crystal & symmetry & theory & bulk modulus B [GPa] & experiment \\
\hline
orthorhombic HgO & - & r2SCAN meta-GGA & 41 & bulk modulus 44 GPa \\
rhombohedral PbLa$_{2}$Te & No. 166 & r²SCAN+rVV10 & 51 & - \\
tetragonal Ag$_{3}$SbS$_{4}$ & No. 121 & r2SCAN meta-GGA & 54 & - \\
Th6Mn23-type Fe$_{23}$Lu$_{6}$ & - & r2SCAN meta-GGA & 130 & - \\